Calculated properties

PBEsol run on PbSn3Te2Se2 (Cmmm, no. 65) finished: bulk modulus = 50 GPa
r²SCAN run on CaLuS2 (P4/mmm, no. 123) finished: bulk modulus = 86 GPa
PET-OMAD-S (machine-learned potential) run on KCsMg2As2 (P4mm, no. 99) finished: bulk modulus = 21 GPa
PBEsol run on chalcopyrite CuBSe2 finished: bulk modulus = 101 GPa
PBEsol run on HgGa4P4Se (R3m) finished: bulk modulus = 77 GPa
PBEsol run on Be2Al2Si2P5N (P1, no. 1) finished: bulk modulus = 102 GPa
r²SCAN run on Y2ZnPt3 (R-3m, no. 166) finished: bulk modulus = 150 GPa
PBEsol run on Ga4GeSb2Te (I-42m, no. 121) finished: bulk modulus = 51 GPa
PBEsol run on Pd5ZnAs (P4/mmm, no. 123) finished: bulk modulus = 176 GPa
Stillinger-Weber (force field) run on Zn5Se4Te (R3m, no. 160) finished: bulk modulus = 74 GPa
PBEsol run on Pd4Si (Cmmm) finished: bulk modulus = 188 GPa; vs measured: Pd4Si (amorphous): bulk modulus 182 GPa (298 K, metallic glass, derived from measured elastic constants)
PET-OMAD-S (machine-learned potential) run on Ag2ZnSnS2Te2 (Fmm2, no. 42) finished: bulk modulus = 52 GPa
PBEsol run on AgCoS2 (C2/m, no. 12) (remark: doubtful: it relaxed to a cell whose proportions differ from the given one's by over 8%) finished: bulk modulus = 109 GPa
HSE06 run on Hf4GaPC2 (P-6m2, no. 187) finished: bulk modulus = 166 GPa
rigid-ion Morse (force field) run on Sr2Al2O5 (C2/m, no. 12) finished: bulk modulus = 107 GPa
PBEsol run on BaEuRu2Ir2Ge4 (C222, no. 21) finished: bulk modulus = 103 GPa
PBEsol run on Mg5Co (P4/mmm, no. 123) finished: bulk modulus = 48 GPa
PBEsol run on Al6P5As (P-4m2, no. 115) finished: bulk modulus = 84 GPa
PBEsol run on TiCu3In2 (P4/mmm) finished: bulk modulus = 113 GPa
HSE06+D3(BJ) run on Sn4ZrS9Te (P3m1, no. 156) finished: bulk modulus = 41 GPa
MACE-MPA-0+D3(BJ) (machine-learned potential) run on TiSn2S5Se (P3m1) finished: bulk modulus = 37 GPa
PBEsol run on CoNi2Ge3 (P4/mmm, no. 123) finished: bulk modulus = 159 GPa
SevenNet-0 (machine-learned potential) run on Rb2CdF4 (I4/mmm, no. 139) finished: bulk modulus = 34 GPa
PBEsol run on Mg2HfZr7Zn2 (I4mm, no. 107) finished: bulk modulus = 79 GPa